Formula & Symmetry & Case & Theory & Remark & Result \\
\hline
InGaZnO4 with an amorphous structure & - & O atom (neighbours Ga at 1.88 Å (which has 4 O), Zn at 2.04 Å (4 O), Zn at 2.04 Å (5 O), In at 2.14 Å (5 O)), defect-free, melt-quenched sample 6, broadened by 1 eV, energy scale aligned to the experimental peak of ZnO & r2SCAN with a full core hole & not checked against measurements; a learned potential made the glass & peak absorption cross section at the oxygen K edge (1st peak out of 3) 1.15 Mb; O K-edge XANES peak height (absolute cross section, 2nd of 3 peaks) 0.89 Mb; peak absorption cross section σ_peak at the oxygen K edge (3rd peak out of 3) 0.36 Mb \\
the gas-phase reaction Ir(iPr-amd)(C2H4)2 → Ir(C2H4)2 + iPr-amd & - & iPr-amd: N,N'-diisopropylacetamidinato & a collision-limit estimate on CCSD(T)//PBE0-D3(BJ) & not checked against measurements & maximum possible log10 k∞ at 200 °C, k∞ in s⁻¹ -17.8; maximum possible log10 k∞ at 300 °C, k∞ in s⁻¹ -11.0; maximum possible log10 k∞ at 400 °C, k∞ in s⁻¹ -6.3 \\
monoclinic P21/c Hf0.5Zr0.5O2 & - & fully relaxed Hf16Zr16O64 supercell, one special quasi-random structure & r2SCAN+rVV10 & - & mean Bader net atomic charge on hafnium 2.72 e; mean Bader net atomic charge on zirconium 2.68 e; mean Bader net atomic charge on oxygen -1.35 e \\
amorphous HfO2 with 6.7 OH per nm² & - & reaction O-H* + HfCl4 → O-HfCl3* + HCl at a full inhibitor layer of butylamine (bound by BuNH2 + OH* → C4H10N* + H2O; 4.2 per nm²), 1.19 nm² cell & ωB97M-V//r2SCAN+rVV10 & not checked against measurements; from a constrained structure, not a true saddle; one patch of a glass that a learned potential made; the top may be a constrained point on the way into the layer & apparent barrier (transition state vs. separated reactants) -0.51 eV; ΔE‡ shift of the TS level by the inhibitor (inhibited − uninhibited, best site on each) 1.10 eV \\
atomic boron adsorbed on the Al–Ni-terminated (110) surface of NiAl & - & 1.4 boron atoms per square nanometre, energetically most favourable site & r2SCAN+rVV10 on rescaled rev-vdW-DF2 geometries & the same calculation in rev-vdW-DF2 missed its lab check on pure metals & reaction energy ΔE of BH3(g) → B(ads) + 3/2 H2(g) (ΔE < 0 exothermic) -0.31 eV \\
amorphous SiO2 surface bearing 4.1 OH groups per nm² & - & reaction O-H* + Ru(EtCp)2 → O-Ru(EtCp)* + EtCpH (Ru(EtCp)2 = bis(ethylcyclopentadienyl)ruthenium) at a full inhibitor layer of butyltrihydroxysilane (bound by Si(nBu)(OH)3 + H* → SiC4H11O2* + H2O; 2.8 per nm²), less one molecule per cell,, cell footprint 1.45 nm², gas pressure set to 10 Pa & transition-state theory on HSE06-D3(BJ)//r2SCAN+rVV10 & not checked against measurements; an unconfirmed saddle; one patch of a glass that a learned potential made; the separated products may be too high; the slab has a lower form; with estimated vibrations & log10 of the site-normalised net rate (s⁻¹) at 150 °C, parallel reactions not considered -19.4; log10 of the site-normalised net rate (s⁻¹) at 250 °C, parallel reactions not considered -16.3; log10 of the site-normalised net rate (s⁻¹) at 350 °C, parallel reactions not considered -14.2 \\
amorphous InGaZnO_x (In/Ga/Zn molar ratio 1/1/2) & - & metal atom (of those within 4 Å) whose 1s level changes most at an O vacancy (charge +2) & r2SCAN ΔSCF & not checked against measurements; a learned potential made the glass; some sites include a lasting rearrangement of the glass & intersite spread in the chemical shift of the Zn 2p photoelectron binding energy (1σ, restricted to the 9 sites where that atom is Zn) 0.15 eV \\
a shorted capacitor of wurtzite AlN (0001) between Ti(0001) electrodes & - & 8 cation planes thick, hcp Ti strained to fit the film, single domain & r2SCAN+rVV10 & not checked against measurements; the electrode is strained by up to 5.9%; an interface reacted & electric field across the film thickness (negative when opposing the polarisation) 6.3 MV/cm \\
S vacancy near the interface of an amorphous Al2O3 layer on a MoS2 monolayer & - & 1.5 Å into the monolayer MoS2 from interface 1, total charge 0, reaction: the S vacancy + H2 → 2 H on its cations & HISS & one path at one site in one model; a lower spin state wasn't relaxed; not checked against measurements & ΔETS vs. neutral site + H2(g) 0.55 eV \\
β-Ga2O3 (space group C2/m) doped with 9.5×10²⁰ cm⁻³ W substituting for 2.5% of the Ga & - & dopants: neutral and periodic, site neighbors: 6 O, lattice: undoped r2SCAN, SOC: off & LAK on r2SCAN geometries & not checked against measurements; dopant states pin the Fermi level, so the carrier count is an estimate & theoretical mean energy of the majority-spin in-gap impurity band above the valence band maximum 2.95 eV; theoretical in-gap impurity band minimum above the VBM (majority spin) 2.93 eV; theoretical upper edge of the majority-spin impurity band in the gap, measured from the valence band maximum 2.95 eV; fractional occupation of the majority-spin impurity band in the band gap 100 %; W character of the majority-spin in-gap impurity band 80 %; fraction of the majority-spin in-gap impurity band localized on the nearest neighbors of W 9 % \\
gas-phase reaction B(NEtMe)3 + NH3 → B(NH2)(NEtMe)2 + HNEtMe & - & - & PBE0-D3(BJ) & - & absolute value of the TS imaginary frequency 1444 cm-1; d(N-H) of the breaking bond in the transition state 1.258 Å; d(B-N) of the breaking bond in the transition state 1.660 Å; RTS(N-H) for bond formation 1.339 Å; RTS(B-N) for bond formation 1.634 Å \\
one Pd atom on free-standing monolayer 1H-MoS2 with Nb in place of one Mo & - & - & rev-vdW-DF2 on r2SCAN+rVV10 geometries & not checked against measurements & penetration barrier through the sheet from the landing site 5.06 eV \\
dissociative (e,2e) ionization of gas-phase AlCl3(NH3) to NH3⁺ and neutral AlCl3 & - & - & r2SCAN-D4//ωB97X-D3(BJ) & not checked against measurements & minimum energy thermochemically required for the reaction at 0 K 11.53 eV \\
a-Si3N4 with 4.3 NH2/nm² and 4.3 NH/nm² & - & surface Si atom (bonded to 3 N, and to F of the adsorbate; 1.8 Å below the adsorbate-free surface's top heavy atom; Si-N 1.73 to 1.76 Å, Si-adsorbate F 1.61 Å) beside reacted F2 (split into 2 × F (on Si)), 0.86 nm⁻² coverage & PBEsol ΔSCF on r2SCAN+rVV10 geometries & its lab check passed, but had no case like this; one small patch, and a learned potential made the glass; the surface is metastable, as it has a lower form; other products may be lower & BE(Si 2p3/2) relative to E_vac of the surface prior to adsorption (single-line experimental calibration) 105.74 eV; binding energy offset of the silicon 2p3/2 photoemission peak from the substrate's own peak 0.63 eV \\
amorphous-phase Hf2Si2O5N2 & - & reaction Si-N + NH3 → Si-NH2 + H-N of one molecule with one Si-N bond, one representative 1.7 Å bond, attacked Si coordinated by 2 O and 2 N, leaving N by 3 Si at 122° and 123° to that bond & rev-vdW-DF2 on r2SCAN+rVV10 geometries & the same calculation in r2SCAN+rVV10 missed its lab check on reaction energies; a learned potential made the glass; other bonds change too; the search is unsure in glasses with a metal; the attacked bond doesn't fully break & reaction energy relative to the gas-phase molecule and the pristine glass (negative = exothermic) 0.80 eV \\
cobalt monosilicide (CoSi) & P2_13 & freestanding (100) thin film (t = 1.1 nm), 20 atomic layers, both surfaces Co/Si-terminated and cleaved 0.87 Å above the next Co/Si layer & r2SCAN & not checked against measurements; magnetic here, unlike the bulk, perhaps spuriously & per-atom excess energy E_exc vs. bulk (0 K) 0.244 eV atom⁻¹; (E − E_bulk)/A at 0 K (A the nominal surface area) 2.03 J/m² \\
Cu (111), bare & - & reaction AlH3(NMe3) → AlH3* + NMe3* (AlH3(NMe3) = trihydrido(trimethylamine)aluminium), cell footprint 0.88 nm², gas pressure set to 10 Pa & transition-state theory on optB88-vdW//r2SCAN+rVV10 & r2SCAN+rVV10 missed its lab check on sticking probabilities; the product can fall back, so it assumes a further step that takes 1 s; the saddle may be that of another motion; with estimated vibrations & log10 of the site-normalised net rate (s⁻¹) at 150 °C, parallel reactions not considered -3.0; log10 of the site-normalised net rate (s⁻¹) at 250 °C, parallel reactions not considered -2.7; log10 of the site-normalised net rate (s⁻¹) at 350 °C, parallel reactions not considered -3.9; log10 of the site-normalised net rate (s⁻¹) at 450 °C, parallel reactions not considered -5.2 \\
HCl* + * → Cl* + H* on Ni/Si-terminated NiSi(111), with * a surface site & - & - & harmonic transition-state theory on r2SCAN+rVV10//rev-vdW-DF2 & the same calculation in rev-vdW-DF2 missed its lab check on barriers & lg(k_fwd/s⁻¹) at 200 °C 12.1; lg(k_fwd/s⁻¹) at 300 °C 12.0; lg(k_fwd/s⁻¹) at 400 °C 12.0; log10 kb (s⁻¹ per site, unit coverages) at 300 °C -5.6; base-10 logarithm of the reactive sticking coefficient at 300 °C -0.2 \\
the aqueous cleavage of the Si-Cl bond of SiCl(OH)2-Cl by HF & - & 3 further explicit waters, etchant at 1 mol/L, associative path & ωB97M-V/SMD//B3LYP-D4 & this method missed its lab check & Eel(reactant complex) − Eel(separated reactants) -34.3 kJ/mol; ΔEel(separated reactants → TS1, Si–F formation + 2 H transfers) -10.1 kJ/mol; ΔEel(separated reactants → intermediate adduct) -61.6 kJ/mol; electronic energy of TS2 (Si-Cl bond cleavage) relative to the separated reactants -62.4 kJ/mol; ΔEel(separated reactants → product complex) -92.9 kJ/mol \\
reactant complex of the gas-phase reaction MoO2Br2 + Si(OH)(CH3)(OSiH3)2 → MoO2(OSi(CH3)(OSiH3)2)Br + HBr & - & singlet; second reactant: a molecular model of a silanol beside a methyl; surface modeled: a low-k organosilicate & r2SCAN-D4//ωB97X-D3(BJ) & not checked against measurements & enthalpy relative to the separated reactants at 298 K -40.7 kJ/mol \\
surface-bound SiH3I on (210)-oriented TiSi (silicon termination, axial lengths b < c < a) & - & - & detailed balance with unit sticking on rev-vdW-DF2 & this method missed its lab check on binding energies & desorption rate constant at 200 °C, log10(k/s⁻¹) -1.8; desorption rate constant at 300 °C, log10(k/s⁻¹) 1.4; desorption rate constant at 400 °C, log10(k/s⁻¹) 3.7 \\
attack of HBr on Sn(CH3)(OH)2-OSn(OH)2CH3 (a cluster representing a tin-oxo resist) that breaks the Sn–O bond in water & - & explicit solvation by 3 extra waters, 1 molar etchant in preassociated form, bond from metal to entering group formed first & LC-ωPBE-D3(BJ)/SMD//B3LYP-D4 & this method missed its lab check; rough, as its top isn't a saddle; the metal has fewer neighbors than in many solids, so may react far more easily than its film; the metal may hold too few waters; ωB97M-V's barriers on metals are below measured ones; forms with a further bridge, which can be much lower, were left out & overall free-energy barrier ΔG‡ (25 °C, largest climb from the reactants or any earlier minimum) 45.1 kJ/mol; log10 of the per-bond transition state theory rate in s⁻¹ at 25 °C with 1 M preformed etchant complex 4.9 \\
bare (0001)-oriented ruthenium surface & - & surface Ru atom (bonded to 9 Ru, and to C of the adsorbate; 0.1 Å above the adsorbate-free surface's top heavy atom; one of 2 alike) beside reacted RuCpEt(CO)2 (split into C8H10ORu (on Ru) and CO (on Ru)), 0.99 nm⁻² coverage & r2SCAN on r2SCAN+rVV10 geometries & other products may be lower & Q_Bader of Ru (ground state) 0.08 e; Bader charge on Ru in the core-hole state, including the charge of the hole -0.22 e \\
oxygen vacancy in a stack of (010)-oriented monoclinic HfO2 between two TiN(001) electrodes & - & 6.5 angstrom from the electrode's outer atomic plane at interface no. 1, inside monoclinic HfO2, bonding partners 3 Hf, 9.4×10¹³ per square centimetre & HSE06 & one site in one model; not checked against measurements & formation energy with the electron reservoir at the electrode Fermi level and O2 molecules as the atomic reservoir 6.30 eV; energy to scavenge this O into the electrode by exchange with an inner N, which moves towards or into the interface (ΔE < 0 favourable) 6.67 eV; energy cost of moving oxygen from this site into an existing nitrogen vacancy in the electrode (negative when favourable) 2.29 eV; energy to move O from this site to the nearer interface (negative if favorable) 0.44 eV \\
3-layer MoSe2 slab with the stacking sequence AbA BcB CaC & - & stacking notation starts at the bottom, capitals mark anions & rev-vdW-DF2 & not checked against measurements & lattice constant a (taken from the isolated layer and kept fixed) 3.294 Å; interlayer binding energy per unit area per interface 22.58 meV/Å²; potential step (top vacuum minus bottom vacuum) -108.9 mV; vertical electric polarisation P_2D (upwards taken as positive) -0.964 pC/m \\
gas-phase reaction Cu(NMe2) → CuH + MeN=CH2 & - & - & PBE0-D3(BJ) & not checked against measurements & ΔH^‡(298 K), single step 139.3 kJ/mol; entropy change from reactants to transition state at 298 K and 1 bar, one step 3 J/(mol K) \\
gaseous Zn2(C9H18NS2)4 (C9H18NS2 has SMILES CCCCN(CCCC)C(=S)[S-]) & - & from the crystal with space group P21/c, 4 formula units per primitive cell, an ordered model of a disordered crystal & rev-vdW-DF2 & - & dipole moment μ 1.81 D; average zinc–sulfur bond length 2.422 Å \\
surface V_Si on HfSi(001) (FeB prototype, Hf/Si termination) & - & without reconstruction, thermodynamically most stable termination & PBEsol + transition-state theory with r2SCAN vibrations & the same calculation in r2SCAN missed its lab check on pure metals' adatoms; this ideal face wouldn't be stable in equilibrium & decimal logarithm of the defect diffusivity in cm²/s for surface migration across [010] at 300 °C -26.1; log10 surface mass diffusivity δD [cm³/s], stoichiometric crystal, across [010], 100 °C -71.2; log10 surface mass diffusivity δD [cm³/s], stoichiometric crystal, across [010], 300 °C -49.1; log10 surface mass diffusivity δD [cm³/s], stoichiometric crystal, across [010], 400 °C -43.0 \\
bare W(110) & - & reaction [C3H7O]* + HfCp(NMe2)3 → NMe2* + [C3H7O]Hf(C5H5)(NMe2)2 (HfCp(NMe2)3 = (cyclopentadienyl)tris(dimethylamido)hafnium) at a full inhibitor layer of isopropanol (bound by iPrOH → C3H7O* + ½ H2; 4.0 per nm²), 1.48 nm² cell, gas at 10 Pa & transition-state theory on r2SCAN+rVV10 & not checked against measurements; a structure isn't fully relaxed; an inhibitor lifts off the surface, over an unknown barrier; an upper limit; from a constrained structure, not a true saddle; the final products' energy is unknown; the true top may be higher; with estimated vibrations & log10 of the site-normalised net rate (s⁻¹) at 150 °C, parallel reactions not considered -28.4; log10 of the site-normalised net rate (s⁻¹) at 250 °C, parallel reactions not considered -24.4; log10 of the site-normalised net rate (s⁻¹) at 350 °C, parallel reactions not considered -21.6 \\
(001) face of silicon (2×1 structure, rest of the surface covered with H) & - & band of the symmetric stretch of H bonded to B and Si (mixed with the antisymmetric stretch of H bonded to B and Si; one mode per cell) at the reacting site after the step B2H6(g) → BH3* + BH3(g) (at the two atoms of one dimer (bare Si and bare Ge)), A_cell = 2.4 nm² & r2SCAN+rVV10 & the product may have lower forms & harmonic normal-mode frequency 1719 cm-1; harmonic vibrational frequency upon H-to-D isotopic substitution 1237 cm-1 \\
Cu replacing Al at the Σ11(113)[1-10] symmetric tilt GB of L1_2-Al3Sc & - & one solute per 1.11 nm² of boundary area & PBEsol & not checked against measurements & energy of the solute at its most stable segregation site minus that on a substitutional site in bulk Al3Sc 0.12 eV \\
amorphous InGaZnO_x (In/Ga/Zn molar ratio 2/1/1) & - & O atom (bonded to 2 In, 1 Ga and 1 Zn; 3.51 Å from the defect) at an O vacancy (charge 0; the missing O was bonded to 3 In and 1 Zn; nearest metals Zn at 1.7 Å, In at 2.1 Å, In at 2.1 Å, In at 2.6 Å and In at 3.5 Å) & LAK on r2SCAN geometries & such values missed their lab check; a learned potential made the glass & ¹⁷O quadrupolar coupling constant C_Q 3.12 MHz \\